Computed values

With DFT-HSE06, we obtain for a (10-10)-oriented surface of HfNiGa (space group P-62m, hexagonal) (17.6 Å thick film) a density of states within about 0.2 eV of the Fermi energy of 0.318 states/eV per atom. Calculations on a neutral Pd-on-Au antisite in Sc4Pd2AuAg (space group R-3m) (32-atom cell, from the pure elements) with DFT-r2SCAN yield a formation enthalpy of -0.13 eV. Calculations on a neutral calcium vacancy defect (9-fold site) in Ca5Cu2In (space group Fmmm, orthorhombic) (relative to the pure elements, supercell of 32 atoms) with DFT-r2SCAN yield a formation enthalpy of 1.78 eV. Calculations on a (11-20) film of Rb2K2BeAs2 (about 8 Å thick (on the ordered crystal's own axes), with Zn for the outermost Be) with DFT-HSE06 yield a computed bandgap energy of 0.77 eV.